Simulation summary

When a regular O atom (as a self-trapping site) near the interface of SiO2 on Si3N4 (1.7 Å into the amorphous SiO2 from interface 2, at a site bonded to 2 Si, Fermi level at the VBM of amorphous Si3N4) is calculated with r2SCAN (remark: one site in one model; not checked against measurements), the charge-state 0 formation energy measured from the as-built neutral site is 0.00 eV.